Computed values

corundum-type In2O3 (R-3c, No. 167), +0.75% biaxial strain in the (11-20) plane
functional: DFT-r2SCAN
lattice constant a: 5.529 angstrom
c-axis lattice parameter: 14.67 angstrom
crystallographic density Dx: 7.173 g/cm³
mean nearest-neighbor separation: 2.131 angstrom
shortest In–X distance (X in the first shell): 2.129 angstrom
longest center-to-vertex distance in the In coordination polyhedron: 2.272 angstrom
experiment: unstrained In2O3 (hexagonal, R-3c): density 7.311 g/cm³; unstrained In2O3 (rhombohedral, R-3c): a = 5.478, c = 14.51 Å

KNa2VO4 (I-42m, No. 121), at 2.5 GPa
functional: DFT-HSE06
lattice constant a: 5.685 angstrom
c-axis lattice parameter: 7.135 angstrom
crystallographic density Dx: 2.881 g/cm³
mean nearest-neighbor separation: 1.975 angstrom
shortest Na–X distance (X in the first shell): 2.255 angstrom
longest center-to-vertex distance in the Na coordination polyhedron: 2.255 angstrom

Sc4PSe3 (Pm-3m, No. 221), -1% biaxial strain in the (111) plane
functional: DFT-r2SCAN
lattice constant a: 5.399 angstrom
crystallographic density Dx: 4.724 g/cm³
mean nearest-neighbor separation: 2.700 angstrom
shortest Se–X distance (X in the first shell): 2.700 angstrom
longest center-to-vertex distance in the Se coordination polyhedron: 2.700 angstrom
lattice strain Δd/d0 of the (111) planes: 0.918 %

TiCoSi (P4/nmm, No. 129), at 15 GPa
functional: DFT-r2SCAN
lattice constant a: 3.514 angstrom
c-axis lattice parameter: 5.946 angstrom
crystallographic density Dx: 6.102 g/cm³
mean nearest-neighbor separation: 2.348 angstrom
shortest Si–X distance (X in the first shell): 2.248 angstrom
longest center-to-vertex distance in the Si coordination polyhedron: 2.248 angstrom